crystal; symmetry; system; method; result
Ti₃Te₂; I4/mmm, #139; in the unit cell of Hf₃Te₂; HSEsol; density of states within about 0.2 eV of the Fermi level 0.590 states/eV per atom
Mg2HgO3; I4/mmm; -; TASK; density of states within about 0.2 eV of the Fermi level 0.023 states/eV per atom
TaRuN₂; Pmm2, #25; -; BLYP; "density of states within about 0.2 eV of the Fermi level 0.340 states/eV per atom; mean Fermi velocity 4.403 10⁵ m/s"
Y₃Ir₂Au; P4/mmm, #123; -; r²SCAN; "density of states within about 0.2 eV of the Fermi level 0.498 states/eV per atom; Drude plasma energy (mean over directions) 5.050 eV; Drude plasma energy (in the basal plane) 5.072 eV; Drude plasma energy (along c) 5.007 eV; resistivity times mean free path, ρλ (mean over directions) 13.02 10⁻¹⁶ Ω m²; resistivity times mean free path, ρλ (in the basal plane) 12.21 10⁻¹⁶ Ω m²"